HfTi4Al2C3 (hafnium titanium aluminum carbide) in R3m, no. 160, Mn on the Hf site (Mn_Hf), 1 in 4
functional: DFT (r2SCAN)
density of states within about 0.4 eV of the Fermi level: 0.351 states/eV per atom
spin polarisation near the Fermi level: 8.97 %
net spin moment of the cell: 2.398 μB
largest spin moment on one atom: 2.723 μB

YHf5N6 (yttrium hafnium nitride) in C2/m, no. 12, (0 1 0) surface plane, 9.6 Å film
functional: PET-OMat-S (machine-learned potential)
surface energy: 2.6 J/m²

BaMg2MnSe4 (barium magnesium manganese selenide) in Cmcm, no. 63, neutral Kr interstitial defect (Kr_i), 32-atom cell
functional: hybrid DFT (HSE06)
calculated widest gap near the Fermi level: 2.416 eV
calculated gap between filled and empty levels: 2.416 eV
net spin moment of the cell: 0.000 μB
largest spin moment on one atom: 4.406 μB

Y2O2BrI in P4mm
functional: DFT (LDA)
remark: doubtful
mean electron effective mass: 0.49 electron masses